Simulation summary

Q: What does DFT (r2SCAN) give for the (114) surface of TaAl2 in I41/amd?
A: The surface energy σ is 1.59 J m-2.

Task: estimate the DFT-PBEsol result for the (21-30) IrB surface in P-6m2.
Answer: surface energy σ 2.44 J m-2

Task: estimate the DFT (r2SCAN) result for the (101) surface of AgCuHgSnSe4 in I-4.
Answer: surface energy σ 0.30 J m-2

Q: What does DFT (r2SCAN) give for the (0001) Zr5Pb3B surface in P6_3/mcm?
A: The surface energy σ is 1.47 J m-2.

Task: estimate the DFT (r2SCAN) result for the (001) ordered W0.4Mo0.6 surface in I4/mmm.
Answer: surface energy σ 3.54 J m-2

Task: estimate the DFT (r2SCAN) result for the (010) Hf5ZrN3 surface in C2/m.
Answer: surface energy σ 2.34 J m-2

Q: What does DFT-PBEsol give for the (110) surface of V5Se4 in I4/m?
A: The surface energy σ is 0.73 J m-2.

Task: estimate the DFT (r2SCAN) result for the (101) NaBa7W8O32 surface in I-4 (remark: perhaps lowered by a distortion).
Answer: surface energy σ 0.51 J m-2

Q: What does DFT (r2SCAN) give for the (10-10) D019 Mn3Ga surface?
A: The surface energy σ is 1.32 J m-2.

Q: What does DFT (r2SCAN) give for the (213) Sc11Ge10 surface in I4/mmm?
A: The surface energy σ is 1.30 J m-2.

Task: estimate the DFT-PBEsol result for the (10-11) ordered Hf0.75Zr0.25N surface in P6_3/mmc.
Answer: surface energy σ 2.31 J m-2

Task: estimate the DFT (r2SCAN) result for the (103) Nb3Mo2Ru surface in P4/mmm.
Answer: surface energy σ 2.70 J m-2

Q: What does DFT (LDA) give for the (211) B2 ZrZn surface?
A: The surface energy σ is 2.04 J m-2.

Task: estimate the DFT (r2SCAN) result for the (111) Na2CdCl4 surface in Pbam.
Answer: surface energy σ 0.24 J m-2

Task: estimate the r2SCAN+rVV10 result for the (010) Ba2SnTe3 surface in C2/c.
Answer: surface energy σ 0.38 J m-2

Q: What does DFT (r2SCAN) give for the (001) surface of CuGa3As2Te2 in P-4m2?
A: The surface energy σ is 0.41 J m-2.

Q: What does DFT-PBEsol give for the (10-11) surface of TmCuPb in P63mc?
A: The surface energy σ is 1.36 J m-2.

Q: What does r2SCAN+D4 give for the (001) Ag4Ta7(AsF6)F42 surface in P1?
A: The surface energy σ is 0.15 J m-2.

Task: estimate the DFT (r2SCAN) result for the (11-1) Ba8In6O17 surface in C2/m (remark: perhaps lowered by a distortion).
Answer: surface energy σ 0.70 J m-2

Q: What does DFT (r2SCAN) give for the (01-18) Nb7Zn6 surface in R-3m?
A: The surface energy σ is 2.19 J m-2.

Task: estimate the DFT (r2SCAN) result for the (10-10) ordered Mg0.75Zn0.25S surface in P3m1.
Answer: surface energy σ 0.59 J m-2

Task: estimate the DFT (r2SCAN) result for the (111) B2 CaCd surface.
Answer: surface energy σ 0.75 J m-2

Q: What does r2SCAN+rVV10 give for the (116) YIr2In7 surface in I4/mmm?
A: The surface energy σ is 1.19 J m-2.

Task: estimate the DFT (r2SCAN) result for the (0001) Ca2NF surface in R-3m.
Answer: surface energy σ 0.70 J m-2